At the BLYP level, cubic AgBSi4N4 in P-43m shows a formation energy of 0.96 eV/atom.
At the rev-vdW-DF2 level, monoclinic ZrSeTe in C2 (remark: doubtful: it relaxed to a cell whose proportions differ from the given one's by over 8%) shows a formation energy of -1.13 eV/atom.
At the HSE level, Pt4AuNi5 in P4/mmm (remark: doubtful: it includes the strain energy of another functional's geometry) shows a formation energy of -0.25 eV/atom.
At the GGA-PBEsol level, tetragonal TbOF in P4/nmm shows a formation energy of -3.74 eV/atom.
According to GGA-PBEsol, cubic TiFe4In in F-43m (remark: doubtful) has a formation energy of -0.18 eV/atom.
According to GGA-PBEsol, monoclinic TaNb2Ru8Co in Cm has a formation energy of -0.14 eV/atom.
According to r²SCAN, tetragonal Mn5MoSi2 in P-4m2 (remark: doubtful: it includes the strain energy of another functional's geometry) has a formation energy of -0.03 eV/atom.
According to PET-MAD-S 1.6+D3(BJ) (machine-learned potential), PN2Br5 in P1 (remark: doubtful: the cell isn't fully relaxed) has a formation energy of -0.43 eV/atom.